Computed values

monoclinic Cs5NaBr6 (C2/m) by r2SCAN+rVV10 => mean atomic volume 43.0 A^3/atom